| Compound | System | Method | Remark | Barrier height referenced to the adsorbed state [eV] | ETS − E(separated reactants) [eV] | Reverse barrier height with respect to the products in their adsorbed state [eV] |
|---|---|---|---|---|---|---|
| hydroxylated (101) surface of α-cristobalite SiO₂, 4.9 OH nm⁻², all single silanols | reaction O-InCl2* + Sb(SiMe3)3 → O-InCl(Sb(SiMe3)2)* + SiMe3Cl (ligand swap with a co-reactant; following O-H* + InCl3 → O-InCl2* + HCl; the grafted In is bonded to one O and one OH of the surface), 1.63 nm² surface cell | RPBE//r2SCAN+rVV10 | not checked against measurements | 1.45 | 1.13 | 1.72 |